[optB86b-vdW on r²SCAN geometries] trigonal Ta₂C (space group P-3m1, no. 164), vacancy-assisted Cr migration, on Ta's site, paired with a vacancy of Ta: local magnetic moment on Cr in the most stable configuration = 1.47 μ_B
[r²SCAN+rVV10] Si₀.₅Ge₀.₅(100)(2×1) with two H per dimer (one on each atom), etch step H2O2(g) → H2O (near the surface, with no covalent bond to it) + O (on the site's neighbour Ge and a further Ge), with the surface's Ge-Ge parted (the first reaction of H2O2 near the Si-Ge back bond of (*Ge)(*GeH)(*Si)SiH), near the site: one Ge that starts bonded to Si at 2.40, Ge at 2.43, Ge at 2.45 and Ge at 2.45 Å, 1.22 nm² cell (remark: this method missed its lab check on barriers; another bond may react more easily; one random arrangement of the alloy): forward barrier from the adsorbed state = 0.78 eV, TS energy relative to isolated reactants = 0.45 eV, overall forward barrier (maximum energy rise between any two states in reaction order) = 0.78 eV
[r²SCAN+rVV10] clean Si(001)-2×1 with rebonded SB steps, reaction C2H2(g) → C2H2* (addition to dangling bonds; one C atom bonds to each site) at two neighbouring rebonded atoms at a step's foot (bare Si and bare Si), 4.73 nm² cell (remark: this method missed its lab check on barriers; a barrierless path may exist; a higher saddle may lie on the way; a lower path may exist; the saddle may be that of another motion; the steps were kept buckled, though a level form with spins is lower in some methods): ETS relative to separated reactants = -0.80 eV
[harmonic transition-state theory on r²SCAN+rVV10//rev-vdW-DF2] SiH₂Cl₂* → SiHCl₂* + H* on Ni/Si-terminated NiSi(111) with 8.6 preadsorbed CO per nm², 1.16 nm² cell (remark: the same calculation in rev-vdW-DF2 missed its lab check on clean surfaces' barriers; the surface itself rearranges; the barrier may be too high, as the path starts above the reactants' lowest state): log10 of the forward rate coefficient in s⁻¹ at 200 °C = -3.3, log10 of the forward rate coefficient in s⁻¹ at 300 °C = -0.7, log10 of the forward rate coefficient in s⁻¹ at 400 °C = 1.2